DFT results

compound  space group  system  theory  remark  result
tetragonal PbTiO3  P4mm  Ru on Ti's site  r2SCAN meta-GGA  the spin is unsure  Ru local moment for q = +1 (PAW sphere) 1.91 Bohr magnetons; Ru local moment for q = 0 (PAW sphere) 1.39 Bohr magnetons; Ru local moment for q = -1 (PAW sphere) 0.82 Bohr magnetons
amorphous InGaZnO_x (In/Ga/Zn molar ratio 10/1/1)  -  Ga atom (bonded to 4 O; 3.38 Å from the defect) at an O vacancy holding two H (charge 0; as two H on metals; the missing O was bonded to 3 In; nearest metals In at 1.7 Å, In at 2.3 Å, In at 2.3 Å, In at 3.1 Å and In at 3.6 Å)  LAK on r²SCAN geometries  such values missed their lab check; a learned potential made the glass  ⁷¹Ga quadrupolar coupling constant C_Q -10.1 MHz
aqueous equilibrium [MoO3(OH)]⁻ + H3PO4 + H2O ⇌ [MoO2(HPO4)(OH)(H2O)2]⁻  -  ligand, in any protonation state: phosphate  ωB97M-V/SMD//B3LYP-D4 with 12 explicit outer waters plus a DLPNO-CCSD(T) correction found without them  not checked against measurements, and ωB97M-V/SMD's mean absolute error on binding constants is 1.8 log units  log K at 25 °C 1.4
NH adsorbed on Co/Si-terminated CoSi2(110)  -  1.21 nm² cell  rev-vdW-DF2  not checked against measurements; the surface itself rearranges; a structure isn't fully relaxed; may be far too high, as forms that rebuild the surface were set aside  integral formation energy per adsorbate at 14.8 nm⁻², NH3(g)/H2(g) references -0.12 eV
amorphous MoO3 with 4.1 OH per nm² (a model of molybdenum's native oxide)  -  3-hexyne adsorbed, 1.46 nm² cell  rev-vdW-DF2//r²SCAN+rVV10  not checked against measurements; one patch of a glass that a learned potential made  molecular ΔE_ads (negative for binding) -0.50 eV
OH-terminated amorphous Al2O3 (7.2 OH nm⁻²)  -  reaction [C2H5S2]* + MoO2Cl2 → Cl* + [C2H5S2]MoO2Cl at a full inhibitor layer of 1,2-ethanedithiol (bound by ethanedithiol + OH* → C2H5S2* + H2O; 2.7 per nm²), 1.11 nm² cell, gas at 10 Pa  transition-state theory on ωB97M-V//r²SCAN+rVV10  not checked against measurements; an unconfirmed saddle; in the adsorbed product the ligand only bridges to the surface; one patch of a glass that a learned potential made; the separated products may be too high; the slab has a lower form; with estimated vibrations  log10 of the net rate per site in s⁻¹ at 250 °C, ignoring competing reactions 3.2; log10 of the net rate per site in s⁻¹ at 400 °C, ignoring competing reactions 2.1; log10 of the net rate per site in s⁻¹ at 550 °C, ignoring competing reactions 1.5
cyclo[C(CHCH2)CHCHCHCHCH] adsorbed on Ru(10-11)  -  -  detailed balance with unit sticking on rev-vdW-DF2  this method missed its lab check on binding energies  log10(k_des/s⁻¹) at 200 °C -23.5; log10(k_des/s⁻¹) at 300 °C -16.0; log10(k_des/s⁻¹) at 400 °C -10.7
CH2C(N)NH adsorbed on Ni/Si-terminated NiSi(111)  -  -  optB88-vdW//rev-vdW-DF2  the same calculation in rev-vdW-DF2 missed its lab check  ΔE_form with CH4, NH3 and H2 gases as the energy reference 1.34 eV
methylated amorphous SiO2 with 2.8 Si-CH3/nm² and 1.4 OH/nm² (model of SiOCH)  -  reaction O-H* + EtI → O-C2H5* + HI (EtI = iodoethane), 1.45 nm² cell  optB88-vdW//r²SCAN+rVV10  r2SCAN+rVV10 missed its lab check on barriers; one patch of a glass that a learned potential made; the slab may have a lower form  energy barrier with respect to the adsorbed state 2.06 eV; E_TS relative to the separated reactants 1.33 eV
polar o-Hf0.5Zr0.5O2 with 6.25% of the cations replaced by Ca and 3.12% of the O sites left vacant as compensation  -  stress-free, one quasi-random Hf15Zr15Ca2O62 cell  r²SCAN+rVV10  -  crystal volume per cation-sublattice site 33.84 Å³; mean anion polar displacement (fluorite reference) 0.264 angstrom
otherwise H-covered Si(001) with a (2×1) reconstruction  -  reaction Ga(C2H5)3(g) → Ga(C2H5)2* + C2H5* (dissociative adsorption) at the two atoms of one dimer (bare Si and bare Si), 2.36 nm² cell  r²SCAN+rVV10  this method missed its lab check on barriers; no saddle was found; the barrier from the intact adsorbed state is unknown  barrier height with respect to the start of the path 0.00 eV
gas-phase dissociation nBuSH → nBu + SH  -  parent molecule: 1-butanethiol  CCSD(T)//ωB97X-D3(BJ)  not checked against measurements  bond dissociation energy (BDE) at 0 K 3.12 eV
amorphous InGaZnO_x (In/Ga/Zn molar ratio 1/1/2)  -  Zn atom (bonded to 3 O at 1.88 to 1.93 Å), defect-free, quenched sample 5  r²SCAN with semicore states  such values missed their lab check; a learned potential made the glass  ⁶⁷Zn quadrupolar coupling constant C_Q 55.5 MHz
unsupported (112) nanosheet comprising 8 cationic layers of t-ZrO2 (P42/nmc)  -  indexed on a 3.6 × 3.6 × 5.2 Å cell, bare  one-shot HSE06 on r²SCAN+rVV10 orbitals and geometries  not checked against measurements  energy of the parent bulk crystal relative to the bulk monoclinic (P21/c) phase 96.6 meV per cation
gas-phase reaction Ni(MeCp)(allyl) → Ni(allyl) + MeCp  -  -  ωB97M(2)//PBE0-D3(BJ)  not checked against measurements; far from the other functionals  BDE at 298 K 479.7 kJ mol⁻¹
amorphous gallium-zinc oxide with a cation ratio of Ga:Zn = 5:1  -  -  r2SCAN meta-GGA  a learned potential made the glass  average Ga–O bond distance 1.896 angstrom; average Zn–O bond distance 2.028 angstrom; mean number of nearest neighbours around Ga 4.42; mean number of nearest neighbours around Zn 4.33; mean number of nearest neighbours around O 3.11
amorphous InGaO_x (In/Ga = 1/1)  -  O atom (bonded to 1 In and 2 Ga; to 2 In and 2 Ga without the defect; 3.95 Å from the defect) at interstitial H (charge +1; as a hydroxyl; nearest metals Ga at 2.3 Å, Ga at 2.3 Å, Ga at 2.5 Å, Ga at 2.9 Å and In at 3.2 Å)  HSE06 on r²SCAN geometries  such values missed their lab check; a learned potential made the glass  ¹⁷O quadrupolar coupling constant C_Q -3.73 MHz
gas-phase reaction W(iBu)Cl5 → WCl5 + iBu  -  -  r²SCAN-D4//PBE0-D3(BJ)  spin-orbit coupling is treated only roughly  BDE at 298 K 88.7 kJ mol⁻¹
O–Hf pair (neutral atoms, isolated)  -  lowest electronic state found, classical scattering by the repulsive part of the potential, by centre-of-mass energy  scalar-relativistic Hartree-Fock  not checked against measurements  transport cross section at 100 eV 2.74 Å²; transport cross section at 300 eV 1.71 Å²; transport cross section at 1000 eV 0.902 Å²; transport cross section at 3000 eV 0.438 Å²
wurtzite-structure ZnO with 25% of its cation sites occupied by Ca  -  (0001) film at -1% biaxial strain, one quasi-random Zn36Ca12O48 cell  GGA-PBEsol  not checked against measurements  low-frequency dielectric constant for E ⊥ c, clamped cell 8.93; static dielectric constant along c at fixed strain 10.45
the aqueous half-reaction [Cu(NCS)(H2O)5]⁺ + e⁻ ⇌ [Cu(NCS)(H2O)3] + 2 H2O  -  ligand, in any protonation state: thiocyanate  PBE0-D3(BJ)/SMD//B3LYP-D4 with no outer waters and a literature proton hydration energy  the same calculation in ωB97M-V/SMD missed its lab check; the method's mean absolute error on like measurements is 0.38 V  standard reduction potential E° versus the standard hydrogen electrode 0.60 V
gas-phase dissociation Si(SiCl3)⁺ (rearranged) → Si⁺ + SiCl3  -  -  ωB97M-V//ωB97X-D3(BJ)  not checked against measurements  energy of dissociation at 0 K 3.46 eV
otherwise H-covered Si(110)  -  reaction GeH4(g) → GeH3* + H* (dissociative adsorption; GeH3 goes to the Si atom and H to the Ge atom) at two bonded surface atoms (bare Si and bare Ge), 1.25 nm² cell  transition-state theory on HSE06-D3(BJ)//r²SCAN+rVV10 with a ωB97M-V cluster correction  r2SCAN+rVV10 missed its lab check on barriers; a lower path may exist; one fragment hasn't reached its own site  lg(r/s⁻¹) per free surface site, gas → TS, 1 Torr, 400 °C 0.7; lg(r/s⁻¹) per free surface site, gas → TS, 1 Torr, 600 °C 1.3; lg(r/s⁻¹) per free surface site, gas → TS, 1 Torr, 800 °C 1.8; lg(r/s⁻¹) per free surface site, gas → TS, 1 Torr, 1000 °C 2.1; log10 of the rate constant in s⁻¹ from the adsorbed state at 400 °C 7.5; log10 of the rate constant in s⁻¹ from the adsorbed state at 600 °C 8.6
bare (110)-oriented tungsten surface  -  O atom (in C8H10O2Ru; bonded to C, and to 2 W of the surface) of the adsorbed product of the step Ru(dmbd)(CO)3 → Ru(dmbd)(CO)2* + CO* (dmbd = 2,3-dimethylbutadiene), coverage 0.88 per nm²  RPBE ΔSCF on r²SCAN+rVV10 geometries  not checked against measurements; the product may have lower forms  O 1s core-electron binding energy shift (ΔCEBE) relative to O attached to C in an isolated Ru(dmbd)(CO)3 molecule, after adding the adsorbate-free slab's work function -2.82 eV
bare (0001)-oriented cobalt surface  -  S atom (bonded to 3 Co of the surface) of reacted H2S (split into S (on Co) and 2 × H (on Co)), coverage 1.19 per nm²  PBEsol ΔSCF on r²SCAN+rVV10 geometries  not checked against measurements; other products may be lower  XPS chemical shift of S 2p3/2 vs. S bonded to 2 H in H2S(g) (adsorbate-free surface work function added) -3.98 eV
cleavage of chlorine from surface-bound Nb(CH3)2Cl2, with Nb(CH3)2Cl and Cl both staying adsorbed, on NbSi2(10-12) terminated by silicon  -  -  rev-vdW-DF2  this method missed its lab check; the surface itself rearranges; the barrier may be far too high, as the path may not begin at the reactant's lowest pose  barrier height from the adsorbed reactant to the transition state 0.74 eV
one added water molecule (whole or as two hydroxyls) in amorphous In-Zn oxide (In:Zn = 2:1)  -  at a site beside a void where it rests at charge 0 as two hydroxyls, with O bonded to In at 2.20 Å, In at 2.31 Å, In at 2.40 Å, and O bonded to Zn at 2.02 Å, In at 2.26 Å  HISS  a learned potential made the glass; not checked against measurements, and a related check on crystals missed; one site in one model  total energy of the two-hydroxyl configuration minus that of the molecular configuration -0.40 eV
CCCHCHCHCHCO/Cu(111)  -  -  rev-vdW-DF2  this method missed its lab check  ΔE_form with CH4, H2O and H2 gases as the energy reference 10.72 eV
amorphous In-Ga-Zn oxide (In:Ga:Zn = 1:1:4)  -  O atom (bonded to 2 In, 1 Ga and 1 Zn at 1.91 to 2.30 Å), defect-free, quenched sample 4  r2SCAN meta-GGA  such values missed their lab check; a learned potential made the glass; the sign means little, as η is near 1  ¹⁷O quadrupolar coupling constant C_Q 2.68 MHz; electric field gradient asymmetry parameter 0.97
amorphous InGaZnO_x (In/Ga/Zn molar ratio 4/1/1)  -  In atom (bonded to 6 O; 3.78 Å from the defect) (the higher in shift of 2 such) at an O vacancy holding two H (charge +2; as one H on metal and a hydroxyl; the missing O was bonded to 2 In, 1 Ga and 1 Zn; nearest metals In at 1.6 Å, Ga at 2.4 Å, In at 2.5 Å, Zn at 2.8 Å and In at 3.7 Å)  r2SCAN meta-GGA  not checked against measurements; a learned potential made the glass; without the cell's charged background, about 0.2 eV higher per unit of positive charge; with the core hole its sign may differ  initial-state indium 1s core-electron binding energy minus its mean value in the film without defects 0.43 eV; initial-state ΔBE(In 1s) vs. the same atom without the defect 0.14 eV
GaInO4Zn  P2/m  V_{Zn}–Mg_{Zn} center, Ga and Zn ordered in rows, charge -1, spin 1/2, about C1 symmetry, nucleus: Zn with 4 O at 1.97 to 1.99 Å, 1.99 Å from the atom with the most spin  DD-PBE0 on HSE06 geometries  this charge is never the stable one  ⁶⁷Zn electric quadrupole coupling e²qQ/h 10.6 MHz; Voronoi atomic spin population ρ 0.002 electrons
W substituting for Mo at the (112)[1-10] symmetric tilt grain boundary in C11b MoSi2  -  2.44 solute atoms per nm²  PBEsol + Landauer transport  the same calculation in r2SCAN missed its lab check on pure metals' clean boundaries; the solute hardly binds there; the solute's site lies off the boundary plane; may not be converged; sensitive to the cell, as the crystal has few channels  added area-specific resistance vs. the undoped boundary -0.1 fΩ m²; area-normalized resistance 13.6 fΩ m²; ⟨R⟩, average electron reflection probability 66.3 %; Landauer conductance per unit area 0.04869 ×10¹⁵ S/m²